rock-salt ZrN (space group Fm-3m, No. 225), +3% uniaxial strain along [001], other dimensions held by PW91 -> computed band gap 0.00 eV; vs experiment: unstrained ZrN (NaCl type, Fm-3m): band gap = 0 eV (a metal, no gap)
Ni-Zn compound NiZn4 (space group Im-3m, No. 229) by GGA-PBEsol -> computed band gap 0.00 eV
chromium platinum telluride (CrPtTe4) (space group P-3m1, No. 164) by SCAN -> computed band gap 0.00 eV
Ge8SSe7 (space group Pm, No. 6) by HSE06@PBE -> computed band gap 1.27 eV